Computed values

compound	symmetry	case	method	remark	result
TaAl3	I4/mmm	D022 structure, in compression along [001], other stresses relaxed	RPBE	not checked against measurements	ideal strength in compression (first peak of true stress vs. strain) 31.6 GPa; nominal compressive strain at the stress maximum 14 %
ZnO	P63mc	wurtzite structure, in compression along [0001], other stresses relaxed	DFT (PBEsol)	not checked against measurements	ideal strength in compression (first peak of true stress vs. strain) 7.73 GPa; nominal compressive strain at the stress maximum 9.2 %
cubic AlAs	F-43m, #216	under [110] uniaxial compressive stress	HSE06 on r2SCAN geometries	not checked against measurements; a rough estimate, from a coarse k-mesh; in r2SCAN an instability sets in before the peak	ideal strength in compression (estimated at the strain where the r2SCAN stress peaks) 29.1 GPa